Simulation summary

iridium oxide in P4$_{2}$/mnm, No. 136, Rh diffusing interstitially
functional: r²SCAN
net Bader charge of the Rh atom in the transition state: 0.91 e
transition-state rhodium magnetic moment: 0.99 Bohr magnetons
relaxation volume ΔV$_{rel}$ at the transition state: 13.0 Å^3
minimum Rh-O distance at the transition state: 2.01 Å
minimum Rh-Ir distance at the transition state: 2.45 Å

clean GaAs(110), surface Ga atom (bonded to 2 As, and to O of the adsorbate; 0.6 Å below the adsorbate-free surface's top heavy atom) beside adsorbed atomic O, coverage 0.74 per nm²
functional: r2SCAN ΔSCF on r2SCAN+rVV10 geometries
remark: its lab check passed, but had no case like this; its calibration, in a metal, may not carry over; a bond of the surface opens
E$_{B}$(Ga 2p3/2) (adsorbate-free surface E$_{vac}$ = 0, calibrated to one experimental line): 1122.13 eV

unsupported (211) nanosheet comprising 5 cationic layers of antipolar Pbca-Hf$_{0.5}$Zr$_{0.5}$O$_{2}$, indexed on a 10.0 × 5.2 × 5.1 Å cell, Hf and Zr in alternate planes, with 4 × (O replaced by NH) on each face per 90 Å² cell
functional: r2SCAN+rVV10
remark: not checked against measurements
specific surface energy (mean of both faces, relative to the crystal and free NH3 and H2O at 0 K): 2.31 J/m^2
formation energy relative to bulk monoclinic P21/c and gas-phase NH$_{3}$ and H$_{2}$O at 0 K: 671.1 meV per cation
ΔE$_{bulk}$ of the parent phase relative to the m-phase (P21/c): 21.6 meV per cation
total-energy change per substitution of NH for O on the bare film, with uptake of NH$_{3}$ and release of H$_{2}$O (negative when energetically favoured): 1.054 eV

α-cristobalite SiO$_{2}$(101) surface with 4.9 single silanol groups per nm², band of the umbrella of CH3 bonded to C (mixed with the wag of CH2 bonded to C and O; 3 modes per cell) at the reacting site after the step O-H* + Hf(OEt)4 → O-Hf(OEt)3* + EtOH, 1.6 nm² cell
functional: r2SCAN+rVV10
remark: not checked against measurements; the product may have lower forms
IR intensity per cell from the dynamic dipole normal to the surface: 2.3 km/mol

hydroxyl-covered (0001) face of alpha-Al$_{2}$O$_{3}$ bearing 15.3 bridged OH groups per square nanometre, O atom (bonded to C and Hf; accepting an H bond from O; one of 4 alike) of intact adsorbed Hf(OEt)4, coverage 0.73 per nm²
functional: PBEsol ΔSCF on r2SCAN+rVV10 geometries
remark: not checked against measurements
core-level O 1s binding-energy shift (relative to O bonded to C and Hf in gaseous Hf(OEt)4, a mean over 4 such atoms): -0.81 eV

zinc-blende ZnSe in F-43m, As on Zn's site, charge +1, no free-carrier scattering, 1e20 defects/cm³
functional: PBEsol (partly with r2SCAN force constants) + T-matrix and Boltzmann transport
remark: the same calculation in r2SCAN missed its lab check on dopants that give free carriers; the defect's scattering is probably a little low; from a small supercell, whose images affect the defect strongly
mean phonon scattering rate at 0.5 THz due solely to defect-induced IFC changes: 0.36 ns⁻¹
mean phonon scattering rate at 1 THz due solely to defect-induced IFC changes: 13 ns⁻¹
mean phonon scattering rate at 1.5 THz due solely to defect-induced IFC changes: 98 ns⁻¹
mean phonon scattering rate at 2 THz due solely to defect-induced IFC changes: 40 ns⁻¹
mean phonon scattering rate at 3 THz due solely to defect-induced IFC changes: 12 ns⁻¹

gas-phase oxidative-addition pathway from RuH$_{2}$(PF$_{3}$)$_{3}$ + Si$_{2}$H$_{6}$ to RuH$_{2}$(SiH$_{3}$)$_{2}$(PF$_{3}$)$_{3}$
functional: ωB97M-V//ωB97X-D3(BJ)
remark: this method missed its lab check on activation energies
enthalpy of activation at 298 K (singlet pathway, from separated reactants): -22.5 kJ/mol

a-In-Ga-O (cation ratio In:Ga = 2:1), In atom (bonded to 6 O; 3.26 Å from the defect) at an O vacancy holding one H (charge +1; as H on metal; the missing O was bonded to 1 In and 2 Ga; nearest metals Ga at 1.8 Å, Ga at 2.0 Å, In at 2.6 Å, In at 3.3 Å and In at 3.3 Å)
functional: LAK on r2SCAN geometries
remark: such values missed their lab check, which had only other elements; a learned potential made the glass
¹¹⁵In quadrupole coupling C_Q (eQV_zz/h): -166 MHz

a-In-Zn-O (cation ratio In:Zn = 1:3), O atom (neighbours Zn at 1.94 Å (which has 4 O), Zn at 2.00 Å (3 O), Zn at 2.00 Å (4 O), Zn at 2.13 Å (4 O); 2.59 Å from the defect) at an O vacancy (charge 0; the missing O was bonded to 4 Zn; nearest metals Zn at 1.6 Å, Zn at 1.8 Å, Zn at 1.9 Å, Zn at 2.1 Å and Zn at 3.5 Å), 1 eV broadening, energy scale calibrated to ZnO's measured peak
functional: r2SCAN with half a core hole
remark: not checked against measurements; a learned potential made the glass
oxygen K-edge photoabsorption cross section at peak 1 of 4: 1.06 Mb
oxygen K-edge photoabsorption cross section at peak 2 of 4: 0.86 Mb
O K-edge absorption cross section at the 3rd of 4 peaks: 0.67 Mb
photoabsorption cross-section σ at O K-edge peak 4 of 4: 0.42 Mb

H/Si(111) with one H atop every surface Si atom, one impact of a neutral 25 eV Ar atom, incident along the normal, on a line that passes 1.72 Å from H 1.5 Å above the top and 1.72 Å from Si at the top, slab at 0 K, depths below the host's highest atom, negative above it
functional: r2SCAN molecular dynamics
remark: one trajectory, not a mean
E$_{kin}$ of the projectile at 39.7 fs: 13.19 eV
E$_{kin}$ of the projectile at 47.6 fs: 12.29 eV
E$_{kin}$ of the projectile at 75.4 fs: 3.58 eV
E$_{kin}$ of the projectile at 205.8 fs: 0.80 eV
E$_{kin}$ of the projectile at 369.1 fs: 0.16 eV
E$_{kin}$ of the projectile at 532.1 fs: 0.08 eV

clean ($\bar{1}$11) face of ZrO$_{2}$ in the monoclinic phase, F atom (bonded to Si, and to Zr of the surface; F-Si 1.80 Å, F-surface Zr 2.22 Å) of intact adsorbed SiF4, coverage 0.75 per nm²
functional: PBEsol ΔSCF on r2SCAN+rVV10 geometries
remark: not checked against measurements; at best metastable, as a reacted form is lower
F 1s BE shift (reference: F attached to Si in SiF$_{4}$ vapor): -3.99 eV

a-Ga-Zn-O (cation ratio Ga:Zn = 1:5), Zn atom (bonded to 5 O at 1.98 to 2.30 Å), defect-free, quenched sample 3
functional: HSE06 on r2SCAN geometries
remark: such values missed their lab check; a learned potential made the glass; the sign means little, as η is near 1
⁶⁷Zn NQCC (C_Q): -12.8 MHz